## α-cristobalite SiO<sub>2</sub>(101) surface with 4.9 single silanol groups per nm², band of the rock of CH3 bonded to Si (mixed with the motion of the slab's own bonds; the 3rd highest in wavenumber of 3 such; one mode per cell) at the reacting site after the step O-H* + SiMe3(NMe2) → O-SiMe3* + HNMe2, cell area 1.6 nm²
HSE06-D3(BJ) results
remark: not checked against measurements; the product may have lower forms; less sure, as it couples to atoms that were held
IR intensity per cell with the field normal to the surface: 0.8 km/mol

## otherwise H-covered Si(001)-2×1, band of the antisymmetric deformation of SiH3 bonded to Ge (2 modes per cell) at the reacting site after the step SiH3CH3(g) → SiH3* + CH3* (at the two atoms of one dimer (bare Si and bare Ge)), 2.4 nm² cell
GGA-PBEsol results
remark: not checked against measurements; the product may have lower forms
IR intensity per cell with the field normal to the surface: 1.5 km/mol

## Ir(111) covered by a quarter monolayer of fcc-hollow O in a (2×2) structure, band of the C-C stretch of CH bonded to two C and Ru (the lower in wavenumber of 2 such; one mode per cell) at the reacting site after the step RuCp2 → Ru(C5H5)* + C5H5*, cell area 1.0 nm²
rev-vdW-DF2 results
remark: not checked against measurements; the product may have lower forms
IR intensity per cell with the field normal to the surface: 3.8 km/mol

## hydroxylated (001) face of monoclinic-phase HfO<sub>2</sub> with bridge-bonded OH at an areal density of 7.6 nm⁻², band of the antisymmetric Hf-O stretch of OH bonded to two Hf (mixed with the symmetric Hf-O stretch of OH bonded to two Hf; Hf-O stretch of OH bonded to two Hf; 2 modes per cell) at the reacting site after the step O-H* + O-HfCl3* → (O)2HfCl2* + HCl (earlier: HfCl4 binds at O-H and loses Cl as HCl; one surface proton had also moved), cell area 1.1 nm²
rev-vdW-DF2 results
remark: not checked against measurements; the product may have lower forms; less sure, as it couples to atoms that were held
IR intensity per cell with the field normal to the surface: 7.0 km/mol

## amorphous Si3N4 with 4.3 NH2 and 4.3 NH per nm², band of the antisymmetric C-H stretch of CH3 bonded to Si (6 modes per cell) at the reacting site after the step N-H* + SiMe3(NMe2) → N-SiMe3* + HNMe2, 1.2 nm² cell
rev-vdW-DF2 results
remark: not checked against measurements; one small patch, and a learned potential made the glass; the product may have lower forms
IR intensity per cell with the field normal to the surface: 32 km/mol

## surface-hydroxylated α-Al<sub>2</sub>O<sub>3</sub>(0001) with bridge-bonded OH at an areal density of 15.3 nm⁻², band of the bend of OH bonded to two Al (mixed with the bend of OH bonded to two Al and Mo; the 2nd highest in wavenumber of 3 such; 5 modes per cell) at the reacting site after the step O-H* + O-MoF5* → (O)2MoF4* + HF (earlier: MoF6 binds at O-H and loses F as HF), cell area 1.4 nm²
GGA-PBEsol results
remark: not checked against measurements; the product may have lower forms
IR intensity per cell with the field normal to the surface: 34 km/mol

## amorphous InGaZnO<sub>4</sub> surface carrying 6.9 × 10¹⁴ OH/cm², band of the bend of OH bonded to two Zn (mixed with the Mo-O stretch of O bonded to Ga and Mo; the 2nd highest in wavenumber of 3 such; one mode per cell) at the reacting site before the step O-MoO2Cl* + H2O → O-MoO2(OH)* + HCl (earlier: MoO2Cl2 binds at O-H and loses Cl as HCl), cell area 1.2 nm²
rev-vdW-DF2 results
remark: not checked against measurements; one small patch, and a learned potential made the glass
IR intensity per cell with the field normal to the surface: 0.1 km/mol

## bare Ru(0001), band of the rock of CH3 bonded to N (the 2nd highest in wavenumber of 3 such; one mode per cell) at the reacting site before the step NMe2* → NMe* + CH3* (earlier: NMe2 is adsorbed alone), 1.0 nm² cell
GGA-PBEsol results
remark: not checked against measurements
IR intensity per cell with the field normal to the surface: 0.0 km/mol

## Mo(110) with no preadsorbed species, band of the antisymmetric deformation of CH3 bonded to Al and Mo (the lower in wavenumber of 2 such; one mode per cell) at the reacting site after the step AlHMe2 → AlMe2* + H*, cell area 1.1 nm²
GGA-PBEsol results
remark: not checked against measurements; the product may have lower forms
IR intensity per cell with the field normal to the surface: 0.1 km/mol